Relaxed structures from a DFT study of these cases:
- solid C6H17BClN (SMILES CC[N+]([BH2-]Cl)(CC)CC); molecular crystal
- gaseous C6H17BClN (SMILES CC[N+]([BH2-]Cl)(CC)CC)

They can include metastable forms, forms that only their symmetry keeps from distorting, and reference structures, such as a clean host or a free molecule. Many lattices were held, and may come from another functional.

The crystal (C6H17BClN), relaxed in rev-vdW-DF2 with the lattice free:
{"group": "P2_1", "cell": {"a": 6.094, "b": 10.599, "c": 7.042, "beta": 113.06}, "sites": [["B", "2a", 0.4996, 0.5532, 0.2267], ["C", "2a", 0.0168, 0.6551, 0.8721], ["C", "2a", 0.0386, 0.5634, 0.0444], ["C", "2a", 0.0537, 0.7775, 0.3384], ["C", "2a", 0.2081, 0.5045, 0.406], ["C", "2a", 0.2685, 0.7239, 0.3066], ["C", "2a", 0.399, 0.5128, 0.623], ["Cl", "2a", 0.4925, 0.88, 0.8382], ["H", "2a", 0.0275, 0.7334, 0.4694], ["H", "2a", 0.0321, 0.5308, 0.4037], ["H", "2a", 0.0438, 0.2489, 0.1021], ["H", "2a", 0.0613, 0.4662, 0.0003], ["H", "2a", 0.0876, 0.8784, 0.3758], ["H", "2a", 0.1133, 0.2691, 0.7995], ["H", "2a", 0.1186, 0.1188, 0.273], ["H", "2a", 0.1238, 0.0657, 0.9224], ["H", "2a", 0.1852, 0.6657, 0.8514], ["H", "2a", 0.1937, 0.4073, 0.3474], ["H", "2a", 0.3018, 0.7751, 0.1845], ["H", "2a", 0.3398, 0.0744, 0.6082], ["H", "2a", 0.346, 0.4532, 0.7261], ["H", "2a", 0.4238, 0.6093, 0.6857], ["H", "2a", 0.4283, 0.9782, 0.3704], ["H", "2a", 0.4303, 0.7337, 0.4484], ["H", "2a", 0.4866, 0.1161, 0.9115], ["N", "2a", 0.2503, 0.5861, 0.2466]]}

A free molecule (1 B, 6 C, 1 Cl, 17 H and 1 N atoms), relaxed in rev-vdW-DF2:
26
pbc="F F F"
H -0.301 1.027 -2.27
H -1.749 1.522 -0.959
H 2.154 -1.826 -2.056
H 2.448 -0.222 -1.364
H 1.236 -0.426 -2.659
H 0.992 0.313 2.348
H 2.122 1.547 1.768
H 2.276 -0.119 1.189
H -1.436 1.101 2.151
H -2.639 -0.193 2.28
H -2.679 0.908 0.883
H 1.047 -1.701 0.147
H -0.132 -1.92 -1.168
H -0.045 1.854 0.604
H 1.219 1.425 -0.54
H -1.764 -1.363 0.308
H -0.497 -1.176 1.543
Cl -2.219 -0.669 -2.201
B -1.097 0.632 -1.451
C 1.666 -0.885 -1.761
C 1.55 0.658 1.466
C -2.015 0.369 1.569
C 0.596 -1.219 -0.735
C 0.637 1.046 0.311
C -1.137 -0.628 0.832
N -0.232 -0.054 -0.237
